## O-covered Mo(110) (0.50 ML, threefold sites, 2×1), surface Mo atom (bonded to 2 O and 10 Mo, and to Cl of the adsorbate; 1.1 Å below the adsorbate-free surface's top heavy atom) beside reacted SiHCl3 (split into Cl2HSi (on O) and Cl (on Mo)), areal coverage of 0.89 per square nanometer
r²SCAN+rVV10 results
remark: other products may be lower
distance from Mo to its nearest bonded O neighbour: 2.04 Å
max. Mo-O bond distance: 2.24 Å
smallest bond length d(Mo–Mo): 2.68 Å
max. Mo-Mo bond distance: 3.17 Å
Mo(surface)-Cl(adsorbate) bond distance: 2.55 Å